Calculated properties

formula  system  functional  remark  common logarithm of the rate constant of the back reaction in s⁻¹ per site, at 300 °C and unit coverages
CH3CH2I(ads) → CH2CH2I(ads) + H(ads) on Ru(0001) at an I precoverage of 4.9 nm⁻²  surface cell area 1.02 nm²  harmonic transition-state theory on r²SCAN+rVV10//rev-vdW-DF2  the same calculation in rev-vdW-DF2 missed its lab check on clean surfaces' barriers; an adsorbed state may be short-lived  7.9